First-principles data

[MACE-MPA-0+D3(BJ) (machine-learned potential)] rhombohedral BaB₂HfO₆ (space group R3̄): ΔE_f = -3.2 eV/atom
[LDA] triclinic CsRb₂K₃TeS₂Se₃ (space group P1) (remark: doubtful: it includes the strain energy of another functional's geometry): ΔE_f = -0.9 eV/atom
[rVV10] trigonal ZrSnS₃Te (space group P3m1): ΔE_f = -0.9 eV/atom
[RPA@r2SCAN] tetragonal HgIn₂Se₄ (mercury indium selenide) (space group P4̄2m): ΔE_f = -0.5 eV/atom
[LDA] tetragonal SrGeSSe (space group P4/mmm): ΔE_f = -1.1 eV/atom
[rVV10] CrGa2O4 (space group P-3m1): ΔE_f = -1.8 eV/atom
[r2SCAN] orthorhombic Cu₃Co (space group Pmmm): ΔE_f = 0.1 eV/atom
[HSE06] monoclinic SnGe₃STe₃ (space group Pm): ΔE_f = -0.1 eV/atom